* Zr4CN3 (R-3m), at 9 GPa: AM05 density of states within about 0.2 eV of the Fermi level 0.296 states/eV per atom
* tetragonal CuTaTi (#129), under 3 GPa: vdW-DF-cx density of states within about 0.2 eV of the Fermi level 0.894 states/eV per atom
* cubic Al2Y6C (#225): HSEsol (remark: doubtful: the average over energy may be far from the value at the Fermi level itself, and can even change the other way) density of states within about 0.2 eV of the Fermi level 0.574 states/eV per atom
* tetragonal AgBaSi3 (#107): DFT-LDA density of states within about 0.2 eV of the Fermi level 0.220 states/eV per atom
* GeSbTe3 (R3m), -0.8% uniaxial strain along [1-100]: optB88-vdW density of states within about 0.2 eV of the Fermi level 0.578 states/eV per atom, energy relative to the unstrained cell 0.203 meV/atom, uniaxial stress, positive in tension -0.300 GPa
* orthorhombic NiMnO2 (#65), under 8 GPa: DFT-LDA density of states within about 0.2 eV of the Fermi level 0.734 states/eV per atom, spin polarisation near the Fermi level 13.28 %, largest spin moment on one atom 3.743 μB
* cubic GaNi4Sc (#216): DFT (PBEsol) density of states within about 0.2 eV of the Fermi level 0.724 states/eV per atom, shear modulus (Hill average) 64.55 GPa, Young's modulus (Hill average) 172.3 GPa, elastic constant C11 237.5 GPa, elastic constant C12 141.1 GPa, elastic constant C44 78.46 GPa
* rock-salt InAs (Fm-3m), -4.5% uniaxial strain along [110], other dimensions held: OFR2 density of states within about 0.2 eV of the Fermi level 0.521 states/eV per atom, mean Fermi velocity 8.026 10⁵ m/s, uniaxial stress, positive in tension -6.529 GPa
* monoclinic In2NiAgAu2 (#5), under biaxial strain of +3% in the (010) plane, other dimensions fixed: r²SCAN+SOC density of states within about 0.2 eV of the Fermi level 0.425 states/eV per atom
* SrCa3Ge4 (Cm), -1% uniaxial strain along [100]: HSE06 hybrid DFT density of states within about 0.2 eV of the Fermi level 0.317 states/eV per atom, energy relative to the unstrained cell 0.575 meV/atom, uniaxial stress, positive in tension -0.722 GPa
* tetragonal AlIr3Ti2 (#123): PBEsol+SOC density of states within about 0.2 eV of the Fermi level 0.616 states/eV per atom
* rhombohedral GaCuPdCa (#160): TASK density of states within about 0.2 eV of the Fermi level 0.400 states/eV per atom, mean Fermi velocity 8.297 10⁵ m/s
* orthorhombic ordered Ta0.75Nb0.25N (#25): LDA (VWN) density of states within about 0.2 eV of the Fermi level 0.057 states/eV per atom
* cubic PdMoHf2 (#225): r2SCAN meta-GGA density of states within about 0.2 eV of the Fermi level 0.379 states/eV per atom, mean Fermi velocity 4.433 10⁵ m/s, Drude plasma energy (mean over directions) 3.731 eV, resistivity times mean free path, ρλ (mean over directions) 17.85 10⁻¹⁶ Ω m²
* monoclinic PbNiCu2O4 (#10): TM (remark: not the ground state) density of states within about 0.2 eV of the Fermi level 0.150 states/eV per atom, spin polarisation near the Fermi level 69.29 %, largest spin moment on one atom 1.583 μB
* trigonal ZrTiY (#156): r2SCAN meta-GGA density of states within about 0.2 eV of the Fermi level 1.607 states/eV per atom, mean Fermi velocity 2.385 10⁵ m/s, Drude plasma energy (mean over directions) 3.619 eV, Drude plasma energy (in the basal plane) 3.826 eV, Drude plasma energy (along c) 3.163 eV, resistivity times mean free path, ρλ (mean over directions) 10.97 10⁻¹⁶ Ω m²
* tetragonal Cu2W3 (#139): r²SCAN+SOC density of states within about 0.2 eV of the Fermi level 0.645 states/eV per atom
* InZnAs2 (P2/m): r2SCAN meta-GGA density of states within about 0.2 eV of the Fermi level 0.376 states/eV per atom, mean Fermi velocity 8.073 10⁵ m/s, Drude plasma energy (mean over directions) 6.383 eV, resistivity times mean free path, ρλ (mean over directions) 12.39 10⁻¹⁶ Ω m²
* monoclinic InAgAu4 (#12), +1.6% strain along [001], no Poisson relaxation: HSE06 hybrid DFT density of states within about 0.2 eV of the Fermi level 0.271 states/eV per atom, energy relative to the unstrained cell 2.447 meV/atom, uniaxial stress, positive in tension 2.572 GPa
* tetragonal ZnAgCd2 (#99): DFT (PBEsol) density of states within about 0.2 eV of the Fermi level 0.281 states/eV per atom, mean Fermi velocity 11.06 10⁵ m/s, elastic constant C11 85.59 GPa, elastic constant C12 76.97 GPa, elastic constant C13 80.58 GPa, elastic constant C33 77.52 GPa
* orthorhombic CuBiO4 (#65), under biaxial strain of +1% in the (001) plane, other dimensions fixed: WC density of states within about 0.2 eV of the Fermi level 0.408 states/eV per atom
* trigonal Al3InN3As (#156): DFT (PBEsol) density of states within about 0.2 eV of the Fermi level 0.126 states/eV per atom
* EuInAlGe2 (P3m1): rev-vdW-DF2+U (remark: doubtful) density of states within about 0.2 eV of the Fermi level 0.167 states/eV per atom
* tetragonal Ba2As (#139): HSE06 hybrid DFT density of states within about 0.2 eV of the Fermi level 0.378 states/eV per atom